DFT results

TaZrC₂ (C2/m, monoclinic) was studied in r2SCAN meta-GGA, where its density equals 10.23 g/cm³, its mean distance to the nearest neighbour equals 2.248 Å, its lattice constant a equals 10.74 Å, its lattice constant b equals 3.239 Å, its lattice constant c equals 9.158 Å and its β of the conventional cell equals 115.1 °. Fe₆Ga₂N (P4/mmm, tetragonal) (ε_biax = +1.6% in the (001) plane) was studied in r2SCAN meta-GGA (remark: doubtful), where its volume equals 11.8 Å³ per atom. Within DFT (PBEsol), PbMnC₂O₆ (R3̄m, rhombohedral) is found to have a net moment of 0.50 μB per atom. Within DD-r²SCANH, Mg₂SbP₃ (Cmc2₁, orthorhombic) is found to have a calculated smallest direct gap of 1.970 eV. LuScSi (I4/mmm, tetragonal) was studied in r2SCAN meta-GGA, where its density of states within about 0.2 eV of the Fermi level equals 1.004 states/eV per atom. Within r2SCAN meta-GGA, HfZr₅GaSb₂ (Amm2, orthorhombic) ((001) biaxial strain, ε_∥ = -3%, ε_⊥ = 0) is found to have a mean distance to the nearest neighbour of 2.803 Å, a shortest distance from Hf to its first shell of neighbours of 2.646 Å and a longest distance from Hf to its first shell of neighbours of 3.302 Å. Ni₂Al₃ (I4/mmm, tetragonal) was studied in MACE-MPA-0 (machine-learned potential), where its elastic constant C44 equals 101.1 GPa and its Poisson's ratio (Hill average) equals 0.371. Within HSE06 hybrid DFT, MgPbP2 (I-42d) (+1.6% uniaxial strain along [001]) is found to have a calculated smallest direct gap of 1.122 eV, a hole mass (harmonic mean over directions) of 0.239 m_e, a median energy of the optical transitions of 4.094 eV, an energy relative to the unstrained cell of 0.975 meV/atom and a uniaxial stress, positive in tension of 0.771 GPa. Within DFT (PBEsol), AlIn₃S₄ (C2/m, monoclinic) (Cm site ordering, fraction of unlike pairs = 50%) is found to have a volume of 22.5 Å³ per atom. Within PBEsol+DMFT, Fe₂Si (diiron silicide) (P3̄m1, trigonal) (ε_biax = -0.5% in the (0001) plane) is found to have a largest lasting moment of a d shell in the paramagnet of 2.291 μB and a largest instantaneous moment of a d shell of 2.566 μB. K2TaSBr5 (I4mm) was studied in HSE06 hybrid DFT, where its calculated band gap equals 2.78 eV. Within MACE-MPA-0 (machine-learned potential), MnPt₄Cd₃ (Pmmm, orthorhombic) is found to have a lowest optical phonon at the zone centre (negative if imaginary) of 58.75 cm⁻¹. Hf₂InSi₂ (Immm, orthorhombic) was studied in DFT (PBEsol), where its volume equals 17.7 Å³ per atom. IrCr₂SbO₈ (Cmmm, orthorhombic) (ε_[001] = +1.5%, uniaxial) was studied in HSE06 hybrid DFT (remark: doubtful), where its largest spin moment on one atom equals 2.804 μB. Within WC, Cs₂PdTe₂ (Immm, orthorhombic) is found to have a volume of 37.3 Å³ per atom. Pd5Cu4 (I4/mmm) was studied in DFT (PBEsol), where its energy of formation equals -0.07 eV per atom. Within DFT (PBEsol), ZrTiSn₂Se₂ (P4mm, tetragonal) is found to have an elastic constant C33 of 217.2 GPa, an elastic constant C44 of 24.68 GPa and a Poisson's ratio (Hill average) of 0.308. MgBAsO₅ (P3₁21, trigonal) was studied in HSE06 hybrid DFT, where its calculated band gap equals 4.66 eV. Rb₂K₂AgAuP₂ (Pm, monoclinic) (ε_biax = -0.75% in the (010) plane) was studied in HSE06 hybrid DFT, where its volume equals 29.9 Å³ per atom. Within OFR2, TiNi₃ (P6₃/mmc, hexagonal) (remark: doubtful: it includes the strain energy of another functional's geometry) is found to have an energy relative to the I4/mmm structure of -48.85 meV/atom. HfZr₂S₆ (P3̄m1, trigonal) was studied in MACE-MPA-0 (machine-learned potential) (remark: without LO-TO splitting), where its top optical phonon equals 328 cm⁻¹. Within DFT (PBEsol), TiTa₂NiSi₄ (Pmm2, orthorhombic) (pressurized to 6 GPa) is found to have a lattice constant a of 3.399 Å, a lattice constant b of 7.316 Å, a lattice constant c of 4.428 Å, a density of 8.757 g/cm³, a mean distance to the nearest neighbour of 2.470 Å and a shortest distance from Ti to its first shell of neighbours of 2.575 Å. Experiment gives HgS (phase not stated) a formation enthalpy of -58.2 kJ/mol (298 K). HgS (mercury sulfide) (P6₃/mmc, hexagonal) was studied in r²SCAN+D3(BJ), where its energy of formation equals -0.03 eV per atom. Bi₂AsSe₂ (C2/m, monoclinic) (pressurized to 2 GPa) was studied in r²SCAN+D3(BJ), where its lattice constant a equals 10.94 Å, its lattice constant b equals 4.105 Å, its lattice constant c equals 12.77 Å, its density equals 8.189 g/cm³, its mean distance to the nearest neighbour equals 2.655 Å and its shortest distance from Bi to its first shell of neighbours equals 2.669 Å.